Computed values

When rhombohedral Be3ScN3 (#148) is calculated with r2SCAN meta-GGA, the magnetization M is 0.0 Bohr magnetons per atom.

We ran r2SCAN meta-GGA on trigonal Mo3N3H (#164) and found that its magnetization M is 0.0 Bohr magnetons per atom.

We ran r²SCAN+rVV10 on monoclinic SnS (#11) and found that its magnetization M is 0.0 Bohr magnetons per atom.

We ran r²SCAN+rVV10 on monoclinic Ba4In7AlTe16 (#6) and found that its magnetization M is 0.0 Bohr magnetons per atom.

When rhombohedral La6Cu7GaO14 (#148) is calculated with DFT (PBEsol), the magnetization M is 0.0 Bohr magnetons per atom.

When orthorhombic GdSn22NbO48 (#35) is calculated with r2SCAN meta-GGA (remark: the magnetic order is undecided), the magnetization M is 0.1 Bohr magnetons per atom.

When AuPO4 (P4/n) is calculated with r²SCAN+D4, the magnetization M is 0.0 Bohr magnetons per atom.

We ran r2SCAN meta-GGA on TiBeC (P63/mmc) and found that its magnetization M is 0.0 Bohr magnetons per atom.

We ran r2SCAN meta-GGA on orthorhombic Bi2Sb2SiO8 (#54) and found that its magnetization M is 0.0 Bohr magnetons per atom.

We ran r²SCAN+rVV10 on cubic Mg3ZnSe4 (#215) and found that its magnetization M is 0.0 Bohr magnetons per atom.

When tetragonal Re2ZnAl (#99) is calculated with r2SCAN meta-GGA, the magnetization M is 0.0 Bohr magnetons per atom.

When tetragonal Pb3HfO8 (#113) is calculated with r2SCAN meta-GGA, the magnetization M is 0.0 Bohr magnetons per atom.

When monoclinic Sr4Ce4O11(O2) (#6) is calculated with r2SCAN meta-GGA, the magnetization M is 0.0 Bohr magnetons per atom.

When PrTh5H3Se10 (P21/m) is calculated with r2SCAN meta-GGA (remark: 4f moments left out), the magnetization M is 0.0 Bohr magnetons per atom.

When orthorhombic Cd3ZnTe4 (#31) is calculated with r²SCAN+rVV10, the magnetization M is 0.0 Bohr magnetons per atom.

When monoclinic BaLa9As8SeS (#8) is calculated with r²SCAN+rVV10, the magnetization M is 0.0 Bohr magnetons per atom.